We ran HSE06+SOC on a Zn<sub>0.5625</sub>Mg<sub>0.4375</sub>S<sub>0.75</sub>Te<sub>0.25</sub>/Zn<sub>0.0625</sub>Cd<sub>0.375</sub>Mg<sub>0.5625</sub>S heterostructure, pseudomorphic on ZnSe(001) and found that its conduction band discontinuity ΔE<sub>c</sub> (positive if higher in Zn<sub>0.0625</sub>Cd<sub>0.375</sub>Mg<sub>0.5625</sub>S) is -0.428 eV, its valence band discontinuity ΔE<sub>v</sub> (positive if higher in Zn<sub>0.5625</sub>Mg<sub>0.4375</sub>S<sub>0.75</sub>Te<sub>0.25</sub>) is 1.143 eV, its calculated band gap of Zn<sub>0.5625</sub>Mg<sub>0.4375</sub>S<sub>0.75</sub>Te<sub>0.25</sub> is 2.605 eV and its calculated band gap of Zn<sub>0.0625</sub>Cd<sub>0.375</sub>Mg<sub>0.5625</sub>S is 3.319 eV.
We ran a dielectric-dependent hybrid+SOC on KNbO3/PbTiO3 on KTaO3(001) (remark: this method failed a lab check: barrier for electrons) and found that its conduction band discontinuity ΔE<sub>c</sub> (positive if higher in PbTiO<sub>3</sub>) is 0.484 eV.
We ran HSE06+SOC on CdTe/Hg0.5625Mg0.4375Te on CdTe(001) and found that its conduction band discontinuity ΔE<sub>c</sub> (positive if higher in Hg<sub>0.5625</sub>Mg<sub>0.4375</sub>Te) is -0.287 eV, its valence band discontinuity ΔE<sub>v</sub> (positive if higher in CdTe) is -0.012 eV, its calculated band gap of CdTe is 1.266 eV and its calculated band gap of Hg<sub>0.5625</sub>Mg<sub>0.4375</sub>Te is 0.968 eV.
We ran HSE06+SOC on In0.625Al0.375As0.6875Sb0.3125/GaSb on InAs(001) and found that its conduction band discontinuity ΔE<sub>c</sub> (positive if higher in GaSb) is 0.347 eV, its valence band discontinuity ΔE<sub>v</sub> (positive if higher in In<sub>0.625</sub>Al<sub>0.375</sub>As<sub>0.6875</sub>Sb<sub>0.3125</sub>) is -0.504 eV, its calculated band gap of In<sub>0.625</sub>Al<sub>0.375</sub>As<sub>0.6875</sub>Sb<sub>0.3125</sub> is 0.767 eV and its calculated band gap of GaSb is 0.610 eV.
We ran HSE06+SOC on In0.6875Ga0.3125As/GaAs0.625Sb0.375 on InP(001) and found that its conduction band discontinuity ΔE<sub>c</sub> (positive if higher in GaAs<sub>0.625</sub>Sb<sub>0.375</sub>) is 0.456 eV, its valence band discontinuity ΔE<sub>v</sub> (positive if higher in In<sub>0.6875</sub>Ga<sub>0.3125</sub>As) is -0.297 eV, its calculated band gap of In<sub>0.6875</sub>Ga<sub>0.3125</sub>As is 0.477 eV and its calculated band gap of GaAs<sub>0.625</sub>Sb<sub>0.375</sub> is 0.637 eV.
When an AlGaSb (Al content 50%)/InAlSb (In content 18.75%) heterostructure, pseudomorphic on In<sub>0.375</sub>Ga<sub>0.625</sub>Sb(001) is calculated with HSE06+SOC, the conduction band discontinuity ΔE<sub>c</sub> (positive if higher in In<sub>0.1875</sub>Al<sub>0.8125</sub>Sb) is 0.252 eV, the valence band discontinuity ΔE<sub>v</sub> (positive if higher in Al<sub>0.5</sub>Ga<sub>0.5</sub>Sb) is 0.214 eV, the calculated band gap of Al<sub>0.5</sub>Ga<sub>0.5</sub>Sb is 0.957 eV and the calculated band gap of In<sub>0.1875</sub>Al<sub>0.8125</sub>Sb is 1.424 eV.
When a GaPSb (Sb content 6.25%)/AlP heterostructure, pseudomorphic on GaP(110) is calculated with HSE06+SOC, the conduction band discontinuity ΔE<sub>c</sub> (positive if higher in AlP) is -0.538 eV, the valence band discontinuity ΔE<sub>v</sub> (positive if higher in GaP<sub>0.9375</sub>Sb<sub>0.0625</sub>) is 0.858 eV, the calculated band gap of GaP<sub>0.9375</sub>Sb<sub>0.0625</sub> is 1.874 eV and the calculated band gap of AlP is 2.193 eV.
When AlAs0.25P0.75/Al0.5Ga0.5As0.75P0.25 on GaAs(110) is calculated with HSE06+SOC, the conduction band discontinuity ΔE<sub>c</sub> (positive if higher in Al<sub>0.5</sub>Ga<sub>0.5</sub>As<sub>0.75</sub>P<sub>0.25</sub>) is 0.413 eV, the valence band discontinuity ΔE<sub>v</sub> (positive if higher in AlAs<sub>0.25</sub>P<sub>0.75</sub>) is -0.433 eV, the calculated band gap of AlAs<sub>0.25</sub>P<sub>0.75</sub> is 1.983 eV and the calculated band gap of Al<sub>0.5</sub>Ga<sub>0.5</sub>As<sub>0.75</sub>P<sub>0.25</sub> is 1.962 eV.
We ran HSE06+SOC on an In<sub>0.5</sub>Al<sub>0.3125</sub>Ga<sub>0.1875</sub>As/Zn<sub>0.8125</sub>Cd<sub>0.1875</sub>S<sub>0.4375</sub>Te<sub>0.5625</sub> heterostructure, pseudomorphic on InP(110) (remark: this method failed a lab check: barrier for electrons) and found that its conduction band discontinuity ΔE<sub>c</sub> (positive if higher in Zn<sub>0.8125</sub>Cd<sub>0.1875</sub>S<sub>0.4375</sub>Te<sub>0.5625</sub>) is 0.395 eV.
We ran HSE06+SOC on a CdMgSe (Cd content 56.25%)/MgSe heterostructure, pseudomorphic on MgSe(001) and found that its conduction band discontinuity ΔE<sub>c</sub> (positive if higher in MgSe) is 0.785 eV, its valence band discontinuity ΔE<sub>v</sub> (positive if higher in Cd<sub>0.5625</sub>Mg<sub>0.4375</sub>Se) is 0.539 eV, its calculated band gap of Cd<sub>0.5625</sub>Mg<sub>0.4375</sub>Se is 2.200 eV and its calculated band gap of MgSe is 3.524 eV.
We ran HSE06+SOC on In0.0625Ga0.9375Sb/AlSb on InAs(001) and found that its conduction band discontinuity ΔE<sub>c</sub> (positive if higher in AlSb) is 0.436 eV, its valence band discontinuity ΔE<sub>v</sub> (positive if higher in In<sub>0.0625</sub>Ga<sub>0.9375</sub>Sb) is 0.467 eV, its calculated band gap of In<sub>0.0625</sub>Ga<sub>0.9375</sub>Sb is 0.516 eV and its calculated band gap of AlSb is 1.419 eV.
We ran a dielectric-dependent hybrid+SOC on a KNbO<sub>3</sub>/AgTa<sub>0.75</sub>Nb<sub>0.25</sub>O<sub>3</sub> heterostructure, pseudomorphic on YScO<sub>3</sub>(001) (remark: this method failed a lab check: barrier for electrons) and found that its conduction band discontinuity ΔE<sub>c</sub> (positive if higher in AgTa<sub>0.75</sub>Nb<sub>0.25</sub>O<sub>3</sub>) is 0.480 eV.
We ran HSE06+SOC on Hg0.375Zn0.625S/Zn0.125Mg0.875S on GaAs(001) and found that its conduction band discontinuity ΔE<sub>c</sub> (positive if higher in Zn<sub>0.125</sub>Mg<sub>0.875</sub>S) is 1.312 eV, its valence band discontinuity ΔE<sub>v</sub> (positive if higher in Hg<sub>0.375</sub>Zn<sub>0.625</sub>S) is 1.108 eV, its calculated band gap of Hg<sub>0.375</sub>Zn<sub>0.625</sub>S is 1.832 eV and its calculated band gap of Zn<sub>0.125</sub>Mg<sub>0.875</sub>S is 4.251 eV.
When an InP/In<sub>0.75</sub>Al<sub>0.25</sub>As<sub>0.4375</sub>P<sub>0.5625</sub> heterostructure, pseudomorphic on InP(001) is calculated with HSE06+SOC, the conduction band discontinuity ΔE<sub>c</sub> (positive if higher in In<sub>0.75</sub>Al<sub>0.25</sub>As<sub>0.4375</sub>P<sub>0.5625</sub>) is 0.128 eV, the valence band discontinuity ΔE<sub>v</sub> (positive if higher in InP) is -0.097 eV, the calculated band gap of InP is 1.384 eV and the calculated band gap of In<sub>0.75</sub>Al<sub>0.25</sub>As<sub>0.4375</sub>P<sub>0.5625</sub> is 1.415 eV.
We ran HSE06+SOC on an AlPSb (Sb content 87.5%)/In<sub>0.875</sub>Al<sub>0.125</sub>As<sub>0.9375</sub>P<sub>0.0625</sub> heterostructure, pseudomorphic on InAs(001) and found that its conduction band discontinuity ΔE<sub>c</sub> (positive if higher in In<sub>0.875</sub>Al<sub>0.125</sub>As<sub>0.9375</sub>P<sub>0.0625</sub>) is -1.084 eV, its valence band discontinuity ΔE<sub>v</sub> (positive if higher in AlP<sub>0.125</sub>Sb<sub>0.875</sub>) is 0.190 eV, its calculated band gap of AlP<sub>0.125</sub>Sb<sub>0.875</sub> is 1.419 eV and its calculated band gap of In<sub>0.875</sub>Al<sub>0.125</sub>As<sub>0.9375</sub>P<sub>0.0625</sub> is 0.525 eV.
We ran a dielectric-dependent hybrid+SOC on a La<sub>0.5</sub>Y<sub>0.5</sub>Al<sub>0.25</sub>Sc<sub>0.75</sub>O<sub>3</sub>/LaSc<sub>0.75</sub>Y<sub>0.25</sub>O<sub>3</sub> heterostructure, pseudomorphic on PbSn<sub>0.5</sub>Ti<sub>0.5</sub>O<sub>3</sub>(001) (remark: this method failed a lab check: barrier for electrons) and found that its conduction band discontinuity ΔE<sub>c</sub> (positive if higher in LaSc<sub>0.75</sub>Y<sub>0.25</sub>O<sub>3</sub>) is 0.009 eV.
We ran HSE06+SOC on a ZnSSe (Se content 93.75%)/AlAs heterostructure, pseudomorphic on Ge(110) (remark: this method failed a lab check: barrier for electrons) and found that its conduction band discontinuity ΔE<sub>c</sub> (positive if higher in AlAs) is 0.180 eV.
We ran HSE06+SOC on a MgS/ZnS<sub>0.3125</sub>Se<sub>0.4375</sub>Te<sub>0.25</sub> heterostructure, pseudomorphic on GaAs(110) and found that its conduction band discontinuity ΔE<sub>c</sub> (positive if higher in ZnS<sub>0.3125</sub>Se<sub>0.4375</sub>Te<sub>0.25</sub>) is -0.581 eV, its valence band discontinuity ΔE<sub>v</sub> (positive if higher in MgS) is -1.920 eV, its calculated band gap of MgS is 4.532 eV and its calculated band gap of ZnS<sub>0.3125</sub>Se<sub>0.4375</sub>Te<sub>0.25</sub> is 2.031 eV.
When GaSb/InP0.75Sb0.25 on GaSb(001) is calculated with HSE06+SOC, the conduction band discontinuity ΔE<sub>c</sub> (positive if higher in InP<sub>0.75</sub>Sb<sub>0.25</sub>) is -0.474 eV, the valence band discontinuity ΔE<sub>v</sub> (positive if higher in GaSb) is 0.506 eV, the calculated band gap of GaSb is 0.589 eV and the calculated band gap of InP<sub>0.75</sub>Sb<sub>0.25</sub> is 0.622 eV.
When a Si<sub>0.5625</sub>Ge<sub>0.40625</sub>Sn<sub>0.03125</sub>/Si heterostructure, pseudomorphic on Si<sub>0.09375</sub>Ge<sub>0.90625</sub>(001) is calculated with HSE06+SOC, the conduction band discontinuity ΔE<sub>c</sub> (positive if higher in Si) is -0.413 eV, the valence band discontinuity ΔE<sub>v</sub> (positive if higher in Si<sub>0.5625</sub>Ge<sub>0.40625</sub>Sn<sub>0.03125</sub>) is 0.211 eV, the calculated band gap of Si<sub>0.5625</sub>Ge<sub>0.40625</sub>Sn<sub>0.03125</sub> is 0.729 eV and the calculated band gap of Si is 0.527 eV.
We ran HSE06+SOC on a GaSb/InAlSb (In content 25%) heterostructure, pseudomorphic on In<sub>0.25</sub>Al<sub>0.75</sub>Sb(001) and found that its conduction band discontinuity ΔE<sub>c</sub> (positive if higher in In<sub>0.25</sub>Al<sub>0.75</sub>Sb) is 0.732 eV, its valence band discontinuity ΔE<sub>v</sub> (positive if higher in GaSb) is 0.427 eV, its calculated band gap of GaSb is 0.259 eV and its calculated band gap of In<sub>0.25</sub>Al<sub>0.75</sub>Sb is 1.417 eV.
When an Al<sub>0.9375</sub>Ga<sub>0.0625</sub>As<sub>0.0625</sub>Sb<sub>0.9375</sub>/In<sub>0.9375</sub>Al<sub>0.0625</sub>As<sub>0.9375</sub>Sb<sub>0.0625</sub> heterostructure, pseudomorphic on GaSb(001) is calculated with HSE06+SOC, the conduction band discontinuity ΔE<sub>c</sub> (positive if higher in In<sub>0.9375</sub>Al<sub>0.0625</sub>As<sub>0.9375</sub>Sb<sub>0.0625</sub>) is -1.323 eV, the valence band discontinuity ΔE<sub>v</sub> (positive if higher in Al<sub>0.9375</sub>Ga<sub>0.0625</sub>As<sub>0.0625</sub>Sb<sub>0.9375</sub>) is 0.147 eV, the calculated band gap of Al<sub>0.9375</sub>Ga<sub>0.0625</sub>As<sub>0.0625</sub>Sb<sub>0.9375</sub> is 1.474 eV and the calculated band gap of In<sub>0.9375</sub>Al<sub>0.0625</sub>As<sub>0.9375</sub>Sb<sub>0.0625</sub> is 0.298 eV.
When an InGaP (In content 25%)/InGaP (In content 37.5%) heterostructure, pseudomorphic on GaAs(001) is calculated with HSE06+SOC, the conduction band discontinuity ΔE<sub>c</sub> (positive if higher in In<sub>0.375</sub>Ga<sub>0.625</sub>P) is -0.023 eV, the valence band discontinuity ΔE<sub>v</sub> (positive if higher in In<sub>0.25</sub>Ga<sub>0.75</sub>P) is 0.055 eV, the calculated band gap of In<sub>0.25</sub>Ga<sub>0.75</sub>P is 1.919 eV and the calculated band gap of In<sub>0.375</sub>Ga<sub>0.625</sub>P is 1.951 eV.
We ran HSE06+SOC on ZnS0.875Te0.125/Hg0.125Zn0.875S on ZnS0.875Te0.125(001) and found that its conduction band discontinuity ΔE<sub>c</sub> (positive if higher in Hg<sub>0.125</sub>Zn<sub>0.875</sub>S) is -0.310 eV, its valence band discontinuity ΔE<sub>v</sub> (positive if higher in ZnS<sub>0.875</sub>Te<sub>0.125</sub>) is 0.431 eV, its calculated band gap of ZnS<sub>0.875</sub>Te<sub>0.125</sub> is 2.626 eV and its calculated band gap of Hg<sub>0.125</sub>Zn<sub>0.875</sub>S is 2.746 eV.
We ran HSE06+SOC on In0.0625Al0.9375As/InP on InP(110) and found that its conduction band discontinuity ΔE<sub>c</sub> (positive if higher in InP) is -0.520 eV, its valence band discontinuity ΔE<sub>v</sub> (positive if higher in In<sub>0.0625</sub>Al<sub>0.9375</sub>As) is 0.107 eV, its calculated band gap of In<sub>0.0625</sub>Al<sub>0.9375</sub>As is 1.797 eV and its calculated band gap of InP is 1.384 eV.
We ran HSE06+SOC on an InAlAs (In content 68.75%)/Al<sub>0.3125</sub>Ga<sub>0.6875</sub>As<sub>0.6875</sub>Sb<sub>0.3125</sub> heterostructure, pseudomorphic on InP(001) and found that its conduction band discontinuity ΔE<sub>c</sub> (positive if higher in Al<sub>0.3125</sub>Ga<sub>0.6875</sub>As<sub>0.6875</sub>Sb<sub>0.3125</sub>) is 0.359 eV, its valence band discontinuity ΔE<sub>v</sub> (positive if higher in In<sub>0.6875</sub>Al<sub>0.3125</sub>As) is -0.300 eV, its calculated band gap of In<sub>0.6875</sub>Al<sub>0.3125</sub>As is 1.003 eV and its calculated band gap of Al<sub>0.3125</sub>Ga<sub>0.6875</sub>As<sub>0.6875</sub>Sb<sub>0.3125</sub> is 1.062 eV.
When Ge/GaAs0.8125Sb0.1875 on Ge(110) is calculated with HSE06+SOC (remark: this method failed a lab check: barrier for electrons), the conduction band discontinuity ΔE<sub>c</sub> (positive if higher in GaAs<sub>0.8125</sub>Sb<sub>0.1875</sub>) is 0.059 eV.
When In0.375Ga0.625As/In0.375Al0.625As0.9375Sb0.0625 on AlAs0.5625Sb0.4375(001) is calculated with HSE06+SOC, the conduction band discontinuity ΔE<sub>c</sub> (positive if higher in In<sub>0.375</sub>Al<sub>0.625</sub>As<sub>0.9375</sub>Sb<sub>0.0625</sub>) is 0.623 eV, the valence band discontinuity ΔE<sub>v</sub> (positive if higher in In<sub>0.375</sub>Ga<sub>0.625</sub>As) is 0.260 eV, the calculated band gap of In<sub>0.375</sub>Ga<sub>0.625</sub>As is 0.604 eV and the calculated band gap of In<sub>0.375</sub>Al<sub>0.625</sub>As<sub>0.9375</sub>Sb<sub>0.0625</sub> is 1.487 eV.
When a CaSnO<sub>3</sub>/SrHf<sub>0.5</sub>Ti<sub>0.5</sub>O<sub>3</sub> heterostructure, pseudomorphic on SrHf<sub>0.5</sub>Ti<sub>0.5</sub>O<sub>3</sub>(001) is calculated with a dielectric-dependent hybrid+SOC (remark: this method failed a lab check: barrier for electrons), the conduction band discontinuity ΔE<sub>c</sub> (positive if higher in SrHf<sub>0.5</sub>Ti<sub>0.5</sub>O<sub>3</sub>) is 0.461 eV.
When an AlGaSb (Al content 6.25%)/Al<sub>0.6875</sub>Ga<sub>0.3125</sub>As<sub>0.1875</sub>Sb<sub>0.8125</sub> heterostructure, pseudomorphic on GaSb(001) is calculated with HSE06+SOC, the conduction band discontinuity ΔE<sub>c</sub> (positive if higher in Al<sub>0.6875</sub>Ga<sub>0.3125</sub>As<sub>0.1875</sub>Sb<sub>0.8125</sub>) is 0.343 eV, the valence band discontinuity ΔE<sub>v</sub> (positive if higher in Al<sub>0.0625</sub>Ga<sub>0.9375</sub>Sb) is 0.354 eV, the calculated band gap of Al<sub>0.0625</sub>Ga<sub>0.9375</sub>Sb is 0.640 eV and the calculated band gap of Al<sub>0.6875</sub>Ga<sub>0.3125</sub>As<sub>0.1875</sub>Sb<sub>0.8125</sub> is 1.337 eV.
We ran HSE06+SOC on a ZnSSe (Se content 81.25%)/Zn<sub>0.875</sub>Cd<sub>0.125</sub>Se<sub>0.9375</sub>Te<sub>0.0625</sub> heterostructure, pseudomorphic on GaAs(110) and found that its conduction band discontinuity ΔE<sub>c</sub> (positive if higher in Zn<sub>0.875</sub>Cd<sub>0.125</sub>Se<sub>0.9375</sub>Te<sub>0.0625</sub>) is -0.060 eV, its valence band discontinuity ΔE<sub>v</sub> (positive if higher in ZnS<sub>0.1875</sub>Se<sub>0.8125</sub>) is -0.306 eV, its calculated band gap of ZnS<sub>0.1875</sub>Se<sub>0.8125</sub> is 2.358 eV and its calculated band gap of Zn<sub>0.875</sub>Cd<sub>0.125</sub>Se<sub>0.9375</sub>Te<sub>0.0625</sub> is 1.992 eV.
We ran a dielectric-dependent hybrid+SOC on an AgTaO<sub>3</sub>/LaAl<sub>0.75</sub>Sc<sub>0.25</sub>O<sub>3</sub> heterostructure, pseudomorphic on SrTiO<sub>3</sub>(001) (remark: this method failed a lab check: barrier for electrons) and found that its conduction band discontinuity ΔE<sub>c</sub> (positive if higher in LaAl<sub>0.75</sub>Sc<sub>0.25</sub>O<sub>3</sub>) is 2.245 eV.